Computed values

Compound	Symmetry	Case	Theory	Binding energy of one added He atom [eV]	Volume that one added He atom takes up [Å³]	Change of the cell's net moment with one He atom added [μB]
KBaHf6N9	P312, #149	interstitial He	DFT-r2SCAN	-0.14	0.7	0.00